According to HSE06 on r²SCAN+rVV10 geometries, tetragonal (P42/nmc) HfO2 with La on 12.5% of the cation sites and Mo on 6.25% of the cation sites (stress-free, one quasi-random Hf26La4Mo2O64 cell) (remark: the same calculation in r2SCAN+rVV10 missed its lab check; the tetragonal cell is distorted, and is tetragonal only on average) has an energy relative to the polar orthorhombic Pca2_1 phase of -26.0 meV per formula unit. At the r2SCAN level, a freestanding [001]-oriented nanowire, 1.03 nm in diameter, of Si2W [I4/mmm] (48 atoms per repeat, as W16Si32) shows an electronic density of states at the Fermi energy, N(EF) of 0.390 states/(eV atom).